| compound | case | theory | remark | result |
|---|---|---|---|---|
| amorphous Al2O3 between TaN(001) electrodes with 4.8 more O per nm² | Ta atom (bonded to 1 O at 2.08 Å, 5 N at 2.13 to 2.36 Å and 1 F at 2.18 Å; bonded to the added F; in the electrode's outer plane) at interstitial F (2.0 Å into the amorphous Al2O3 from the electrode's outer plane) in a stack | PBEsol ΔSCF on r2SCAN geometries | atoms' shifts narrowly missed their lab check; one small model of the interface; the stack has a lower, rebuilt form | Ta 4f binding-energy shift from gaseous TaF5 (Fermi-level reference for the solid, vacuum-level reference for the gas) -10.80 eV; shift in the tantalum 4f binding energy from its average in the interior of the electrode in the structure without the defect 0.49 eV; Ta 4f core-level shift in the initial-state approximation, relative to the average for atoms inside the electrode in the absence of the defect 0.53 eV; total minus initial-state Ta 4f core-level shift, both measured from the mean line inside the electrode in the defect-free model -0.04 eV |
| amorphous HfO2 between TaN(001) electrodes with 4.8 more O per nm² | Ta atom (bonded to 5 N at 1.90 to 2.42 Å; 1.9 Å from the defect's centre; in the electrode's outer plane) at an O vacancy (2.0 Å into the amorphous HfO2 from the electrode's outer plane) in a stack | LAK ΔSCF on r2SCAN geometries | atoms' shifts narrowly missed their lab check; one small model of the interface; the stack has a lower, rebuilt form; includes a wider rearrangement of the stack; atoms move off their sites | Ta 4f binding-energy shift from gaseous TaF5 (Fermi-level reference for the solid, vacuum-level reference for the gas) -11.57 eV; shift in the tantalum 4f binding energy from its average in the interior of the electrode in the structure without the defect 0.21 eV |